Computed values

With DFT-r2SCAN, we obtain for CuCd₂AlSe₄ (I4̄2m) a directionally averaged hole effective mass (harmonic mean) of 0.638 mₑ.
Calculations on CsLaIn2I6 (R3) with TASK yield a directionally averaged hole effective mass (harmonic mean) of 0.721 mₑ.
With DFT (LDA), we obtain for Sc₂SSe₂ (R3̄m) a directionally averaged hole effective mass (harmonic mean) of 0.609 mₑ, a Hill shear modulus of 26.01 GPa, a polycrystalline Young's modulus (Hill) of 64.57 GPa, an elastic modulus C11 of 121.6 GPa and an elastic modulus C12 of 28.16 GPa.
Calculations on CdZnSi₂Sb₃P (P1) with DFT-PBEsol yield a directionally averaged hole effective mass (harmonic mean) of 0.138 mₑ, a Hill shear modulus of 30.71 GPa, a polycrystalline Young's modulus (Hill) of 78.67 GPa, an ω_max(Γ) of the simulation cell of 428.1 1/cm, an alloy formation enthalpy from the I4̄ parent compounds CdZnSi₂P₄ and CdZnSi₂Sb₄ of 23.75 meV per atom and a ν_VRH of 0.281.
Calculations on RaBaSe2 (R-3m) with SOGGA yield a directionally averaged hole effective mass (harmonic mean) of 0.444 mₑ, a Hill shear modulus of 21.40 GPa, a polycrystalline Young's modulus (Hill) of 54.35 GPa, an elastic modulus C11 of 66.15 GPa and an elastic modulus C12 of 21.59 GPa.
With DFT-PBEsol, we obtain for KAg3TiSe4 (P-43m) a directionally averaged hole effective mass (harmonic mean) of 0.591 mₑ, an elastic modulus C11 of 52.80 GPa, an elastic modulus C12 of 27.49 GPa, an elastic modulus C44 of -0.06 GPa and a Hill shear modulus of 2.97 GPa.
With mBEEF, we obtain for Ba₃GeS₃O₂ (Cmm2) (remark: doubtful) a directionally averaged hole effective mass (harmonic mean) of 0.788 mₑ.
Calculations on InAlPSb (Cm) with DFT-PBEsol (remark: doubtful) yield a directionally averaged hole effective mass (harmonic mean) of 0.147 mₑ.
Calculations on ScBr2Cl (C2/m) with r²SCAN+D3(BJ) yield a directionally averaged hole effective mass (harmonic mean) of 1.161 mₑ and an ω_max(Γ) of the simulation cell of 326.2 1/cm.
Calculations on Ag₂InAlTe₂Se₂ (P1) with DFT-PBEsol yield a directionally averaged hole effective mass (harmonic mean) of 0.162 mₑ.
Calculations on SrSnS₂ (P4/mmm) with TASK yield a directionally averaged hole effective mass (harmonic mean) of 0.082 mₑ.
Calculations on KLiMgS₂ (I4̄m2) with DFT (LDA) yield a directionally averaged hole effective mass (harmonic mean) of 1.052 mₑ.
With DFT-PBEsol, we obtain for Ca₂In₂I₅Cl (Amm2) a directionally averaged hole effective mass (harmonic mean) of 1.438 mₑ, a Hill shear modulus of 9.52 GPa, a polycrystalline Young's modulus (Hill) of 24.64 GPa, an ω_max(Γ) of the simulation cell of 234.4 1/cm, an alloy formation enthalpy from the Cmcm parent compounds CaInCl₃ and CaInI₃ of -6.218 meV per atom and a ν_VRH of 0.294.
Calculations on LaAuO3 (P21/m) with DFT-PBEsol yield a directionally averaged hole effective mass (harmonic mean) of 1.790 mₑ, a Hill shear modulus of 32.58 GPa, a polycrystalline Young's modulus (Hill) of 88.69 GPa, a ν_VRH of 0.361, a polycrystalline longitudinal sound velocity of 4.261 km s⁻¹ and a shear sound speed (polycrystalline) of 1.986 km s⁻¹.
With DFT-PBEsol, we obtain for AgLi₄NBr₂ (R3̄m) a directionally averaged hole effective mass (harmonic mean) of 0.831 mₑ, a Hill shear modulus of 17.01 GPa, a polycrystalline Young's modulus (Hill) of 44.91 GPa, an elastic modulus C11 of 65.08 GPa and an elastic modulus C12 of 29.10 GPa.
With r²SCAN+SOC, we obtain for SrScS2Cl (C2/m) a directionally averaged hole effective mass (harmonic mean) of 0.801 mₑ.
Calculations on BaPbPtO₃ (C2/m) with DFT-HSE06 (remark: doubtful: this method may have relaxed the cell to another structure than the given one) yield a directionally averaged hole effective mass (harmonic mean) of 1.464 mₑ.
Calculations on V₄Co₄SiGe₃ (P4̄3m) with DFT-r2SCAN yield a directionally averaged hole effective mass (harmonic mean) of 1.335 mₑ and an alloy formation enthalpy from the F4̄3m parent compounds VCoGe and VCoSi of 0.469 meV per atom.
Calculations on SrAuH₃ (R3m) with DFT-r2SCAN yield a directionally averaged hole effective mass (harmonic mean) of 0.801 mₑ.
With revTPSS, we obtain for AlB4P3As2 (R3m) (remark: doubtful: the gap is so narrow that the bands may be inverted) a directionally averaged hole effective mass (harmonic mean) of 0.376 mₑ.
With DFT (LDA), we obtain for Ca₃Sc₂O₆ (I4/mmm) a directionally averaged hole effective mass (harmonic mean) of 1.157 mₑ.
Calculations on BaSnWO₆ (P312) with DFT-r2SCAN yield a directionally averaged hole effective mass (harmonic mean) of 2.013 mₑ.
Calculations on YTlSe₂ (P6₃/mmc) with GLLB-SC yield a directionally averaged hole effective mass (harmonic mean) of 0.314 mₑ.
With DFT-PBEsol, we obtain for Pb₄Sn₂SeSTe₄ (Cm) (remark: doubtful: the gap is so narrow that the bands may be inverted) a directionally averaged hole effective mass (harmonic mean) of 0.073 mₑ.
Calculations on Sr₃SeTe₂ (P3̄m1) with DFT-PBEsol yield a directionally averaged hole effective mass (harmonic mean) of 0.364 mₑ, a Hill shear modulus of 23.96 GPa, a polycrystalline Young's modulus (Hill) of 59.55 GPa, an elastic modulus C11 of 68.29 GPa and an elastic modulus C12 of 19.93 GPa.
With MVS, we obtain for K₂LaTlI₆ (R3) a directionally averaged hole effective mass (harmonic mean) of 1.492 mₑ.
With mBJ, we obtain for GaAlB₃N₅ (R3m) a directionally averaged hole effective mass (harmonic mean) of 1.034 mₑ.
With DFT-r2SCAN, we obtain for ordered Cd₀.₈Hg₀.₂S (I4̄m2) a directionally averaged hole effective mass (harmonic mean) of 0.330 mₑ.
With DFT-PBEsol, we obtain for Mg₃Nb₂O₈ (C2/m) (remark: doubtful) a directionally averaged hole effective mass (harmonic mean) of 2.855 mₑ.
With DFT (LDA), we obtain for ordered Sn₀.₅Ge₀.₁₂₅Si₀.₃₇₅ (Cm) a directionally averaged hole effective mass (harmonic mean) of 0.087 mₑ and an alloy formation enthalpy from the Cm parent compounds Ge₅Si₃ and Sn₅Si₃ of 13.89 meV per atom.
Calculations on Zn₄S₂SeTe (P4̄m2) with DFT-HSE06 (remark: doubtful) yield a directionally averaged hole effective mass (harmonic mean) of 0.472 mₑ.
Calculations on Sn2Se3S (C2) with TASK yield a directionally averaged hole effective mass (harmonic mean) of 0.710 mₑ.